Simulation summary

formula	space group	case	theory	remark	result
InGaZnO4 in a low-density amorphous state at 5.24 g/cm³	-	Zn atom (neighbours O at 1.91, 1.96, 2.00 and 2.29 Å; nearest metal Zn at 2.97 Å; 1.93 Å from the defect) at an O vacancy (charge +2; the missing O was bonded to 1 Ga and 2 Zn; nearest metals Zn at 1.9 Å, Zn at 2.0 Å, Ga at 2.2 Å, Zn at 3.3 Å and Ga at 3.5 Å)	LAK ΔSCF on r2SCAN geometries	not checked against measurements; a learned potential made the glass; without the cell's charged background, about 0.2 eV higher per unit of positive charge	Zn 2p chemical shift in binding energy, referenced to the average of all Zn sites in the defect-free film 0.57 eV
a-InGaZnO (In:Ga:Zn = 2:1:1)	-	nearest metal to an H on metal at interstitial H (charge -1)	r2SCAN ΔSCF	not checked against measurements; a learned potential made the glass; without the cell's charged background, about 0.2 eV higher per unit of positive charge; some sites include a lasting rearrangement of the glass; most sites probably have a lower form	Zn 2p chemical shift with respect to the average Zn 2p binding energy in the defect-free film, highest of 10 sites where that atom is zinc 0.26 eV
zincite (zinc(II) oxide)	-	Va_{Zn}, charge -2, atom: Zn with 4 O at 1.88 to 2.02 Å, 3.2 Å from the defect	r2SCAN ΔSCF	such values missed their lab check, which had only other elements	change in zinc 2p binding energy from its perfect-crystal value -1.01 eV; Zn 2p initial-state CLS vs. defect-free bulk -0.99 eV; final-state contribution to the Zn 2p core-level shift relative to the perfect crystal -0.02 eV
amorphous In-Ga-Zn oxide (In:Ga:Zn = 1:1:4)	-	Zn atom (with a share of the trapped electrons; neighbours O at 1.97, 2.02 and 2.14 Å; nearest metal Zn at 2.55 Å; 1.67 Å from the defect) at an O vacancy (charge 0; the missing O was bonded to 4 Zn; nearest metals Zn at 1.7 Å, Zn at 1.9 Å, Zn at 1.9 Å, Zn at 3.0 Å and In at 3.4 Å)	HSE06 ΔSCF on r2SCAN geometries	not checked against measurements; a learned potential made the glass	Zn 2p chemical shift in binding energy, referenced to the average of all Zn sites in the defect-free film 0.04 eV
amorphous In-Ga-Zn oxide (In:Ga:Zn = 1:2:1)	-	Zn atom (neighbours O at 1.94, 1.97, 2.15 and 2.43 Å; H at 1.66 Å; nearest metal Zn at 2.97 Å; 1.66 Å from the defect) at an O vacancy holding one H (charge -1; as H on metal; the missing O was bonded to 1 In, 1 Ga and 1 Zn; nearest metals In at 2.0 Å, Zn at 2.1 Å, Ga at 2.6 Å, Ga at 3.2 Å and Zn at 3.5 Å)	r2SCAN ΔSCF	not checked against measurements; a learned potential made the glass; metals trap two of the electrons, and in HSE06 such forms are almost never as stable as charge +1; includes a lasting rearrangement of the glass; without the cell's charged background, about 0.2 eV higher per unit of positive charge	Zn 2p chemical shift in binding energy, referenced to the average of all Zn sites in the defect-free film 0.22 eV
a-InGaZnO (In:Ga:Zn = 5:1:3)	-	Zn atom (with a share of the trapped electrons; neighbours O at 2.03, 2.03 and 2.07 Å; nearest metal In at 2.62 Å; 2.39 Å from the defect) at interstitial H (charge -1; as a hydroxyl; nearest metals Zn at 2.4 Å, In at 2.6 Å, Zn at 2.6 Å, In at 2.7 Å and Zn at 2.9 Å)	LAK ΔSCF on r2SCAN geometries	not checked against measurements; a learned potential made the glass; it may ionize in a larger cell; metals trap two of the electrons, and in HSE06 such forms are almost never as stable as charge +1; includes a lasting rearrangement of the glass; without the cell's charged background, about 0.2 eV higher per unit of positive charge	Zn 2p chemical shift in binding energy, referenced to the average of all Zn sites in the defect-free film 0.06 eV
SiO2 on InGaZnO4 (both amorphous)	-	Zn atom (bonded to 4 O at 1.90 to 2.05 Å; 2.4 Å from the defect's centre; 3.8 Å into the amorphous InGaZnO4 from the interface) at interstitial H (charge +1; 6.0 Å into the amorphous InGaZnO4 from the interface) in a stack	HSE06 ΔSCF	atoms' shifts narrowly missed their lab check; one small model of the interface	Zn 2p binding energy shift with respect to the same atom without the defect 0.62 eV
a-InGaZnO (In:Ga:Zn = 1:1:2)	-	Zn atom (neighbours O at 1.88, 1.88 and 2.01 Å; nearest metal Zn at 2.91 Å; 1.94 Å from the defect) at an O vacancy (charge +2; the missing O was bonded to 1 Ga and 2 Zn; nearest metals Zn at 1.9 Å, Zn at 2.1 Å, Ga at 2.6 Å, Ga at 3.1 Å and Zn at 3.2 Å)	LAK ΔSCF on r2SCAN geometries	not checked against measurements; a learned potential made the glass; without the cell's charged background, about 0.2 eV higher per unit of positive charge	Zn 2p chemical shift in binding energy, referenced to the average of all Zn sites in the defect-free film 0.60 eV
amorphous Ga-Zn oxide (Ga:Zn = 1:5)	-	Zn atom (with a share of the trapped electrons; neighbours O at 1.89, 2.00 and 2.20 Å; nearest metal Ga at 2.35 Å; 4.73 Å from the defect) at interstitial H (charge -1; as a hydroxyl; nearest metals Zn at 2.4 Å, Zn at 2.4 Å, Zn at 2.4 Å, Ga at 2.9 Å and Zn at 2.9 Å)	LAK ΔSCF on r2SCAN geometries	not checked against measurements; a learned potential made the glass; metals trap two of the electrons, and in HSE06 such forms are almost never as stable as charge +1; without the cell's charged background, about 0.2 eV higher per unit of positive charge	Zn 2p chemical shift in binding energy, referenced to the average of all Zn sites in the defect-free film -0.51 eV
HfO2 on InGaZnO4 (both amorphous)	-	Zn atom (bonded to 5 O at 1.96 to 2.27 Å; 2.7 Å from the defect's centre; 0.3 Å into the amorphous InGaZnO4 from the interface) at an O vacancy with added H (charge +3; 0.2 Å into the amorphous InGaZnO4 from the interface) in a stack	PBEsol ΔSCF on HSE06 geometries	atoms' shifts narrowly missed their lab check; one small model of the interface; includes a wider rearrangement of the stack; atoms move off their sites; the passivant doesn't stay bonded at the defect	Zn 2p binding energy shift with respect to the same atom without the defect 0.17 eV; Zn 2p core-level shift in the initial-state approximation, with respect to the same atom in the absence of the defect 0.23 eV; core-hole screening contribution to the Zn 2p shift with respect to the same atom in the absence of the defect -0.06 eV
diamond cubic Si	Fd-3m	Ge on Si's site next to Zn on Si's site, charge -2, atom: Zn with 3 Si at 2.33 to 2.34 Å and 1 Ge at 2.39 Å, part of the defect	PBEsol ΔSCF on r2SCAN geometries	such values missed their lab check, which had only other elements; one k-point can split like atoms by about 0.3 eV	Zn 2p core-level binding energy shift relative to substitutional Zn on the Si site in charge state -2 0.00 eV
amorphous Ga-Zn mixed oxide with a molar Ga-to-Zn ratio of 1:1	-	Zn atom (neighbours O at 1.91, 1.94 and 2.03 Å; H at 1.64 Å; nearest metal Zn at 2.99 Å; 1.64 Å from the defect) at an O vacancy holding one H (charge -1; as H on metal; the missing O was bonded to 2 Ga and 2 Zn; nearest metals Ga at 1.3 Å, Zn at 1.8 Å, Zn at 2.1 Å, Zn at 3.2 Å and Zn at 3.4 Å)	r2SCAN ΔSCF	not checked against measurements; a learned potential made the glass; metals trap two of the electrons, and in HSE06 such forms are almost never as stable as charge +1; without the cell's charged background, about 0.2 eV higher per unit of positive charge	Zn 2p chemical shift in binding energy, referenced to the average of all Zn sites in the defect-free film -0.48 eV
amorphous In-Zn oxide (In:Zn = 1:3)	-	Zn atom (neighbours O at 1.93, 1.95 and 1.97 Å; H at 1.61 Å; nearest metal Zn at 2.60 Å; 1.61 Å from the defect) at interstitial H (charge -1; as H on metal; nearest metals Zn at 1.6 Å, Zn at 1.9 Å, In at 2.7 Å, Zn at 2.9 Å and Zn at 2.9 Å)	LAK ΔSCF on r2SCAN geometries	not checked against measurements; a learned potential made the glass; usually not the lowest form at this charge; includes a lasting rearrangement of the glass; without the cell's charged background, about 0.2 eV higher per unit of positive charge	Zn 2p chemical shift in binding energy, referenced to the average of all Zn sites in the defect-free film 0.01 eV
a-InGaZnO (In:Ga:Zn = 2:1:2)	-	Zn atom (neighbours O at 1.94, 1.95 and 1.96 Å; H at 1.69 Å; nearest metal In at 2.90 Å; 1.69 Å from the defect) at an O vacancy holding one H (charge +1; as H on metal; the missing O was bonded to 3 In and 1 Zn; nearest metals Zn at 1.8 Å, In at 2.2 Å, In at 2.4 Å, In at 2.6 Å and In at 3.2 Å)	r2SCAN ΔSCF	not checked against measurements; a learned potential made the glass; without the cell's charged background, about 0.2 eV higher per unit of positive charge	Zn 2p chemical shift in binding energy, referenced to the average of all Zn sites in the defect-free film 0.07 eV
amorphous Ga-Zn oxide (Ga:Zn = 1:2)	-	Zn atom (neighbours O at 1.88, 1.89 and 1.93 Å; nearest metal Ga at 2.91 Å; 2.44 Å from the defect) at interstitial H (charge +1; as a hydroxyl; nearest metals Ga at 2.4 Å, Zn at 2.4 Å, Zn at 2.4 Å, Zn at 2.7 Å and Zn at 2.9 Å)	LAK ΔSCF on r2SCAN geometries	not checked against measurements; a learned potential made the glass; includes a lasting rearrangement of the glass; without the cell's charged background, about 0.2 eV higher per unit of positive charge	Zn 2p chemical shift in binding energy, referenced to the average of all Zn sites in the defect-free film 1.07 eV
a-InGaZnO (In:Ga:Zn = 3:1:2)	-	Zn atom (neighbours O at 1.93, 2.00 and 2.04 Å; H at 1.67 Å; nearest metal Zn at 2.66 Å; 1.67 Å from the defect) at an O vacancy holding one H (charge +1; as H on metal; the missing O was bonded to 2 In and 2 Zn; nearest metals Zn at 1.9 Å, In at 2.1 Å, In at 2.9 Å, Zn at 3.1 Å and Ga at 3.1 Å)	LAK ΔSCF on r2SCAN geometries	not checked against measurements; a learned potential made the glass; without the cell's charged background, about 0.2 eV higher per unit of positive charge	Zn 2p chemical shift in binding energy, referenced to the average of all Zn sites in the defect-free film 0.18 eV
amorphous In-Zn oxide (In:Zn = 1:2)	-	Zn atom (neighbours O at 1.94, 2.00 and 2.03 Å; H at 1.61 Å; nearest metal Zn at 2.71 Å; 1.61 Å from the defect) at an O vacancy holding one H (charge +1; as H on metal; the missing O was bonded to 1 In and 3 Zn; nearest metals Zn at 1.6 Å, Zn at 2.3 Å, In at 2.3 Å, Zn at 2.9 Å and Zn at 3.6 Å)	HSE06 ΔSCF on r2SCAN geometries	not checked against measurements; a learned potential made the glass; includes a lasting rearrangement of the glass; without the cell's charged background, about 0.2 eV higher per unit of positive charge	Zn 2p chemical shift in binding energy, referenced to the average of all Zn sites in the defect-free film 0.17 eV
a-InGaZnO (In:Ga:Zn = 4:2:3)	-	Zn atom (neighbours O at 1.95, 1.96, 2.04 and 2.17 Å; nearest metal Zn at 2.84 Å; 1.99 Å from the defect) at an O vacancy (charge +2; the missing O was bonded to 1 In, 1 Ga and 1 Zn; nearest metals Zn at 2.0 Å, Ga at 2.5 Å, In at 2.5 Å, Zn at 3.2 Å and Ga at 3.6 Å)	HSE06 ΔSCF on r2SCAN geometries	not checked against measurements; a learned potential made the glass; without the cell's charged background, about 0.2 eV higher per unit of positive charge	Zn 2p chemical shift in binding energy, referenced to the average of all Zn sites in the defect-free film 1.15 eV
amorphous Ga-Zn mixed oxide with a molar Ga-to-Zn ratio of 2:1	-	Zn atom (neighbours O at 1.90, 1.90 and 1.94 Å; nearest metal Zn at 2.97 Å; 2.58 Å from the defect) at an O vacancy (charge +2; the missing O was bonded to 2 Ga and 1 Zn; nearest metals Zn at 2.6 Å, Ga at 2.9 Å, Ga at 3.0 Å, Ga at 3.1 Å and Ga at 3.2 Å)	LAK ΔSCF on r2SCAN geometries	not checked against measurements; a learned potential made the glass; without the cell's charged background, about 0.2 eV higher per unit of positive charge	Zn 2p chemical shift in binding energy, referenced to the average of all Zn sites in the defect-free film 0.48 eV
amorphous Al2O3 on amorphous InGaZn4O7	-	Zn atom (bonded to 4 O at 1.93 to 2.05 Å; 5.3 Å into the amorphous InGaZn4O7 from the interface) in a stack	HSE06 ΔSCF	atoms' shifts narrowly missed their lab check; one small model of the interface	ΔBE(Zn 2p) vs. the amorphous InGaZn4O7 interior mean 0.11 eV
a-InGaZnO (In:Ga:Zn = 2:2:1)	-	Zn atom (neighbours O at 1.87, 1.98, 2.02 and 2.03 Å; nearest metal Zn at 3.08 Å), pristine structure from quench run 1	LAK ΔSCF on r2SCAN geometries	not checked against measurements; a learned potential made the glass	Zn 2p chemical shift in binding energy, referenced to the average of all Zn sites in the defect-free film 0.00 eV